Computed values

TASK on r2SCAN geometries gives tin-doped Ga$_{2}$O$_{3}$ in the α (R-3c) phase (Sn on 6.25% of Ga sites, 2.6×10²¹ Sn atoms per cm³) (periodic charge-neutral doping, pristine r2SCAN lattice constants, SOC not included) (remark: not checked against measurements) a band velocity relative to the undoped band's (corrected for the array's band folding, at the Fermi surface) of 0.95, a spectral weight kept by the unfolded band (at the Fermi surface) of 71 %, a share of the band on Sn (at the Fermi surface) of 21 % and a share of the band on the replaced atom before doping (at the Fermi surface) of 3.3 %.